Calculated properties

InGaAl₂N₄ (Pm, no. 6) by r2SCAN+D4 -> calculated largest Eg near the Fermi energy 2.185 eV, calculated HOMO-LUMO gap 2.185 eV
Hf₂TiZrSe₇Te, two-dimensional crystal by MACE-MPA-0 (machine-learned potential) -> E_f -1.23 eV/atom
(1 0 0)-oriented TaWMo surface (I4mm, no. 107), 6.4 Å thick film by PBE -> vacuum work function 3.64 eV
barium hafnium sulfide (BaHfS₃) (P3m1, no. 156), (112̄0)-oriented surface, 6.7 Å thick film by PBEsol -> surface energy γ 0.11 J/m^2
SiO2 (P1), N substituting for O (site 6 of 8), 1 in 16 by PBEsol -> net spin magnetisation per cell 1 μB, maximum local spin moment 0.538 μB
(1 0 0)-oriented In₃P₂As surface (Imm2, no. 44), 4.2 Å thick film by PBE0 -> calculated band gap 3.08 eV
VTaC₂ (P6̄, no. 174) by LDA -> mean atomic volume 10.5 Å³/atom
Al₄Ni₃Ag (R3̄m, no. 166) by EAM (force field) (remark: doubtful: it relaxed to a cell whose proportions differ from the given one's by over 8%) -> mean atomic volume 14.8 Å³/atom